## Mn solute at the bcc Mo Σ13 (510)[001] STGB, substituting for Mo, 1.32 solute atoms per nm²
r2SCAN + Landauer transport results
remark: this method missed its lab check on pure metals' clean boundaries; the functionals differ widely on the added resistance; what a magnetic solute adds depends strongly on the functional; the functionals differ on the solute's moment; may not be converged
spin-up RA product: 1.27 fΩ m²
spin-down specific resistance: 1.25 fΩ m²

## Mn substituting for Si at the (101) twin boundary in C54 TiSi2, 1.24 solute atoms per nm², with a the shortest axis and c the longest
LDA + Landauer transport results
remark: the same calculation in r2SCAN missed its lab check on pure metals' clean boundaries; what a magnetic solute adds depends strongly on the functional; may not be converged
spin-up RA product: 2.15 fΩ m²
spin-down specific resistance: 2.58 fΩ m²